First-principles data

| Formula | Case | Theory | Remark | BE(Hf 4f7/2) relative to E_vac of the surface prior to adsorption (single-line experimental calibration) [eV] |
|---|---|---|---|---|
| HfO2 (amorphous, 6.7 surface F per nm²) | surface Hf atom (bonded to 4 O and 2 F, and to Cl of the adsorbate; 3.3 Å below the adsorbate-free surface's top heavy atom) beside reacted SiCl4 (split into Cl3Si (on O) and Cl (on Hf)), coverage 0.84 × 10¹⁴ cm⁻² | HSE06 ΔSCF on r2SCAN+rVV10 geometries | its lab check passed, but had no case like this; one small patch, and a learned potential made the glass; the surface is metastable, as it has a lower form; its calibration, in a metal, may not carry over; other products may be lower; less sure for a transition metal in a compound | 22.50 |